At the r2SCAN+rVV10 level, a free-standing (001) slab of polar orthorhombic (Pca21) Hf0.5Zr0.5O2 with 6 cation layers (polar axis c, Hf and Zr in alternate planes, with 3 H2O taken up on each face and 1 × (H⁺ taken off on the positive face and H⁺ added on the negative face) per 26 Å² cell) (remark: not checked against measurements) shows a mean bond length of O bound to 2 cations (at the polarization's positive face) of 2.02 Å, a mean Bader charge of O bound to 2 cations (at the polarization's positive face) of -1.29 e, a mean bond length of OH bound to 2 cations (at the polarization's positive face) of 2.18 Å, a mean Bader charge of OH bound to 2 cations (at the polarization's positive face) of -0.69 e and a mean Bader charge of H2O bound to no cations (at the polarization's positive face) of 0.00 e.